DFT results

| compound | symmetry | system | method | remark | result |
|---|---|---|---|---|---|
| CuAl | C2/m | atomic site-swapping disorder, S_LRO = 0.50, versus 1 for the ordered crystal and 0 for random site occupancy, static ions, orientational average | r2SCAN + Kubo-Greenwood on PBEsol geometries | not checked against measurements; not fully relaxed | residual resistivity ρ_0 41.2 uOhm cm |
| Ta in place of one Si atom in the top plane of the Ru/Si-terminated CsCl-type RuSi(110) surface | - | - | RPBE on rescaled rev-vdW-DF2 geometries | the same calculation in rev-vdW-DF2 missed its lab check on pure metals | energy to replace one silicon atom with tantalum using the elemental solids as reservoirs 0.52 eV; segregation energy ΔE_seg referenced to a like site 4.2 Å beneath the surface (negative values favour this site) 0.06 eV |
| gas-phase reaction Al(EtCp)Cl2 → AlCl2 + EtCp | - | - | r2SCAN-D4//PBE0-D3(BJ) | not checked against measurements | ΔH_298K of reaction 314.9 kJ mol⁻¹ |
| ordered Hf0.5Zr0.5O2 | Pc | Cu atom occupying a Hf lattice site (CuHf), net spin moment: 2 μB for charge -1, 1 μB for charge -2 | r2SCAN + one-dimensional multiphonon theory with HSE06 coupling | the host also self-traps holes; from an extrapolated curve; near or past the s-wave limit, so it only shows fast capture; such values missed their lab check badly, and real capture can be far faster | σ_p(T = 300 K) for direct multiphonon capture of a hole at a defect of charge -2 4.5e-14 cm² |
| Hf(OiPr)4 adsorbed on bare Ru(0001) | - | adsorbed without dissociation, 0.63/nm² | r2SCAN+rVV10 | this method missed its lab check; counts from the monomer, though the vapour can be largely dimers | adsorbate binding energy E_b (more negative = stronger binding) -3.45 eV |
| protonolysis reaction NbCl5(g) + CH3OH(g) → Nb(CH3O)Cl4(g) + HCl(g) | - | - | ωB97M-V//ωB97X-D3(BJ) | - | Eckart tunneling correction factor for the highest transition state at 100 °C 1; Eckart tunneling correction factor for the highest transition state at 200 °C 1; Eckart tunneling correction factor for the highest transition state at 300 °C 1; Eckart tunneling correction factor for the highest transition state at 400 °C 1 |
| NH3 adsorbate on monoclinic ZrO2(001) bearing 7.5 bridging F per nm² from fluorination | - | adsorbed without dissociation, 0.93/nm² | HSE06-D3//r2SCAN+rVV10 | not checked against measurements | adsorbate binding energy E_b (more negative = stronger binding) -1.44 eV |
| aqueous cleavage of the Sb-O bond of Sb(OH)2-OSb(OH)2 (a cluster model of the native oxide of a III-V compound of Sb) by H3PO4 | - | microsolvated by 3 extra waters, 1 mol/L etchant, associative route | PBE0-D3(BJ)/SMD//B3LYP-D4 | this method missed its lab check | Gibbs free energy of association of the separated reactants into the reactant complex at 25 °C 3.4 kJ mol⁻¹; relative Gibbs energy of TS1 (Sb-O bond forming and H transfer, 25 °C, separated reactants taken as zero) 11.4 kJ mol⁻¹; ΔG of the adduct intermediate with respect to the separate reactants at 25 °C -2.0 kJ mol⁻¹; free energy of the product complex with respect to the isolated reactants at 25 °C 0.5 kJ mol⁻¹ |
| gas-phase reaction of Ru(CO)4 with H2O giving the oxidative-addition product RuH(OH)(CO)4 | - | - | r2SCAN-D4//ωB97X-D3(BJ) | the same calculation in ωB97M-V missed its lab check on transition metals' reaction enthalpies | 298 K reaction enthalpy -30.2 kJ mol⁻¹ |
| P substituting for Ir at the metastable form of the coincidence interface of IrAl(110) with O-terminated α-quartz SiO2(0001) | - | solute substitution for Ir at a distance of 0.2 Å from the interface plane, one solute per 1.27 nm², 10:6 surface-cell coincidence, 0° rotation, strain on SiO2 1.4% and -0.6% | r²SCAN | not checked against measurements; an idealized interface, with no sites tried inside the SiO2; the partner has distorted; the clean interface may be only metastable; the host has moments that may be an artifact; the solute relaxes over 1 Å off that site | energy of the segregated solute minus that of the solute on a substitutional site in bulk IrAl -4.13 eV |
| 4H-SiC | - | C-vacancy pair (CSi–VSi), 4H polytype, charge -2, spin 1, on the hexagonal site of Si and the quasi-cubic site of Si, about C1 symmetry, nucleus: C with 1 C at 1.57 Å and 2 Si at 1.89 Å, with the most spin | DD-PBE0 on HSE06 geometries | - | isotropic ¹³C hyperfine coupling constant 56.0 MHz; ¹³C anisotropic hyperfine parameter b (A∥ = a + 2b) 31.5 MHz; N↑ − N↓ in the atom's Voronoi cell 0.695 electrons |
| zinc blende Ge0.5Si0.5 | - | Pt atom occupying a Ge lattice site (PtGe), ordered structure, neutral charge state, defect concentration 1×10²⁰ cm⁻³ | PBEsol (partly with r2SCAN force constants) + T-matrix and Boltzmann transport | the same calculation in r2SCAN missed its lab check; rough, as its electronic state depends on the k-points; the real, disordered material conducts heat much less well; rough, as an atom is too loosely held to be harmonic; the force constants are rough | reduction in lattice thermal conductivity at 300 K 84 %; excess thermal resistivity at 300 K 47 m K/kW |
| low-density a-InGaZnO4 model with ρ = 5.24 g·cm⁻³ | - | Ga atom (bonded to 4 O at 1.82 to 1.89 Å) (the 2nd highest in coupling of 3 such), defect-free, melt-quenched sample 7 | r2SCAN with semicore states | such values missed their lab check; a learned potential made the glass | C_Q(⁷¹Ga) 21.1 MHz |
| Ni(CH3CH(CH3)NC(CH3)NC(CH3)CH3) adsorbed on Ni-terminated δ-Ni2Si(100) (axes b < a < c) | - | - | rev-vdW-DF2 | - | shortest adsorbate-to-substrate Ni–Si bond distance 2.27 angstrom; minimum Ni(ads)-Ni(surf) bond distance 2.44 angstrom; shortest adsorbate-to-substrate C–Ni bond distance 2.06 angstrom; shortest adsorbate-to-substrate N–Ni bond distance 1.88 angstrom; max. C-C bond length (adsorbate) 1.53 angstrom; d_max(C-N) within the adsorbate 1.48 angstrom |
| gas-phase reaction e + Si3Cl8 → SiCl3SiClSiCl3⁺ + Cl + 2e with rearrangement of the fragment ion | - | parent molecule: octachlorotrisilane | r2SCAN-D4//ωB97X-D3(BJ) | not checked against measurements | thermochemical reaction threshold ΔE(0 K) 11.91 eV |
| F-terminated amorphous Al2O3 (7.2 F nm⁻²) | - | F atom (in F3Si; bonded to Si, and to Al of the surface) of reacted SiF4 (split into F3Si (on Al, F and O) and F (on Al)), adsorbate coverage of 0.90 per nm² | PBEsol ΔSCF on r2SCAN+rVV10 geometries | its lab check passed, but had no case like this; one small patch, and a learned potential made the glass; the surface is metastable, as it has a lower form; other products may be lower | F 1s BE (vs. E_vac of the adsorbate-free surface, one-point calibration to experiment) 693.40 eV |
| alpha-quartz SiO2 | P3221 | C in an interstitial position (C_i), net spin moment: 0 μB for charge +2, 1 μB for charge +1 | HISS | the same atoms are lower as another defect; one charge is never the lowest (negative U); such values missed their lab check | vertical emission energy for radiative capture of an electron by the defect in charge state +2 2.86 eV; E_opt (vertical), hole photoionization to the valence band from charge +2 6.11 eV |
| amorphous Si3N4 with surface densities of 4.3 NH2 and 4.3 NH per nm² | - | reaction N-H* + MoO2Br2 → N-MoO2Br* + HBr at a full inhibitor layer of acetylacetone (enol) (bound by Hacac + NH2* → C5H7O2* + NH3; 3.4 per nm²), less one molecule per cell,, simulation cell cross-section 1.16 nm² | rev-vdW-DF2//r2SCAN+rVV10 | not checked against measurements; from a constrained structure, not a true saddle; its edge-sharing tetrahedra may be unusually reactive; one patch of a glass that a learned potential made; the products lie above the transition state; the slab has a lower form | transition-state energy relative to the separated reactants 0.39 eV; change in transition-state energy on inhibition, inhibited minus uninhibited, most favourable site on each surface 1.14 eV |
| the aqueous cleavage of the Si-O bond of SiF3-OB(OH)2 (a cluster model of borosilicate glass) by F⁻ | - | 3 further explicit waters, etchant at 1 mol/L, associative path | LC-ωPBE-D3(BJ)/SMD//B3LYP-D4 | this method missed its lab check | relative Gibbs energy of TS4 (Si-O bond breaking, 25 °C, separated reactants set to zero) -12.4 kJ mol⁻¹; free energy of the product complex with respect to the isolated reactants at 25 °C -35.4 kJ mol⁻¹ |
| CH3CHCHCH2* on Mo(110) | - | - | optB88-vdW//rev-vdW-DF2 | the same calculation in rev-vdW-DF2 missed its lab check | E_form using CH4 gas and H2 gas as references 1.83 eV |
| gaseous CuF | - | 10 Pa mixed with 100 Pa of N2 | unimolecular rate theory on r2SCAN-D4//PBE0-D3(BJ) | the same calculation in ωB97M-V missed its lab check on main-group rates | log10 of the upper-bound overall first-order rate of one-step unimolecular decomposition in s⁻¹ at 100 °C -50.4; log10 of the upper-bound overall first-order rate of one-step unimolecular decomposition in s⁻¹ at 200 °C -38.3; log10 of the upper-bound overall first-order rate of one-step unimolecular decomposition in s⁻¹ at 300 °C -30.5; log10 of the upper-bound overall first-order rate of one-step unimolecular decomposition in s⁻¹ at 400 °C -24.9 |
| Al3Ta | I4/mmm | randomly distributed substitutional Ta on Al sites, D0₂₂ structure, 6.2 defects per 100 lattice sites, i.e. 8% of the Al sublattice, static lattice, directionally averaged | PBEsol + Kubo-Greenwood | not checked against measurements; the true value may be far higher, owing to localization; the host has few or slow carriers, so it may be off severalfold; spin-orbit coupling, which is left out, would probably raise it | residual resistivity ρ_0 279 uOhm cm; specific residual resistivity of the defects ρ_0/c 45 μΩ cm per % of sites |
| the gas-phase dissociative ionization e⁻ + GaMe2(StBu) → GaMe(StBu)⁺ + CH3 + 2 e⁻ | - | - | r2SCAN-D4//ωB97X-D3(BJ) | not checked against measurements | thermochemical reaction threshold ΔE(0 K) 9.01 eV |
| amorphous In-Zn oxide (In:Zn = 5:1) | - | In atom (bonded to 5 O; to 6 O without the defect; 2.71 Å from the defect) at an O vacancy holding two H (charge +2; as one H on metal and a hydroxyl; the missing O was bonded to 4 In and 1 Zn; nearest metals Zn at 2.0 Å, In at 2.3 Å, In at 2.6 Å, In at 2.7 Å and In at 2.8 Å) | HSE06 on r2SCAN geometries | such values missed their lab check, which had only other elements; a learned potential made the glass; the sign means little, as η is near 1 | C_Q (e²qQ/h) of ¹¹⁵In -155 MHz |